First-principles data

Rh8CdZn7Sb8 (Immm), (101) surface; r2SCAN meta-GGA; adsorption energy of intact H$_2$ (r²SCAN) -0.52 eV